Task: estimate the ωB97M-V//r2SCAN+rVV10 result for the ligand transfer F* + AlCl(CH3)2 → CH3* + AlFCl(CH3), which hands CH3 to a top In atom (originally bonded to 6 F; already with 2 CH3 in place of as many F) on InF3(01-12) slab (1.17 nm² supercell) (remark: not checked against measurements).
Answer: reactant adsorption energy before reaction (negative means binding) -2.58 eV

Q: What does RPBE//r2SCAN+rVV10 give for the etch step (*N)2(*NH)SiF + H2O(g) → (*N)2SiF(OH)···*NH2 (H2O adding across the Si-N back bond (to *NH)) on non-crystalline Si3N4 with areal densities of 4.3 fluorine atoms/nm² and 4.3 NH groups/nm² (Si centre, starting bond lengths Si–F 1.59 Å, Si–N 1.69, 1.80 and 1.84 Å, surface area per cell 1.16 nm²) (remark: not checked against measurements; one patch of a glass that a learned potential made; one site of one small amorphous model; the surface is metastable, as it has a lower form)?
A: The E_ads of the reactant (negative if bound) is -0.19 eV.